DFT results

At the r2SCAN meta-GGA level, a (10$\bar{1}$0)-oriented MgPb surface in R$\bar{3}$m (9.3 Å film) shows a surface energy of 0.49 J m⁻².
According to DFT (PBEsol), a (110)-oriented tetragonal AgGaS$_2$ surface (8.2 Å film) (remark: doubtful: it includes the strain energy of another functional's geometry) has a surface energy of 0.43 J m⁻².
At the PET-OMat-S (machine-learned potential) level, the (100) surface of PtNiSi2 in Pmn21 (5.3 Å film) shows a surface energy of 1.47 J m⁻².
At the DFT-LDA level, a (110)-oriented zinc-blende AlP surface (11.6 Å film) (remark: doubtful: it includes the strain energy of another functional's geometry) shows a surface energy of 1.12 J m⁻².
At the r2SCAN meta-GGA level, a (010)-oriented GeCSi$_6$ surface in Cm (9.1 Å film) shows a surface energy of 1.33 J m⁻².
At the DFT (PBEsol) level, a (11$\bar{2}$0)-oriented Zn$_5$S$_3$Se$_2$ surface in R3m (5.8 Å film) shows a surface energy of 0.48 J m⁻².
When Co (β (HCP), P63/mmc) is measured, the mean surface energy is 2.1 J/m². According to EAM (force field), a (0001)-oriented hcp Co surface (9.9 Å film) has a surface energy of 1.97 J m⁻².
According to WC, a (11$\bar{2}$0)-oriented ferroelectric LiTaO$_3$ surface (10.3 Å film) (remark: doubtful: it includes the strain energy of another functional's geometry) has a surface energy of 1.44 J m⁻².